Calculated properties

With hybrid DFT (HSE06), we obtain for H_i near the SiO$_2$/Si$_{0.5}$Ge$_{0.5}$(001) interface, Si$_{0.5}$Ge$_{0.5}$ strained to Si (distance to interface 2 = 1.1 Å, in a-SiO$_2$, CN(Si) = 2 at q = +1, CN(Si) = 1 at q = -1) (remark: one site in one model; shallow levels aren't counted; its rebonding leaves an atom further out short of a bond; its depth differs with its charge) a stable defect charge at E$_F$ − E$_V$ = 0, with E$_V$ that of Si$_{0.5}$Ge$_{0.5}$ of 1 e and a lowest-energy charge state with the Fermi level at the Si$_{0.5}$Ge$_{0.5}$ CBM of -1 e.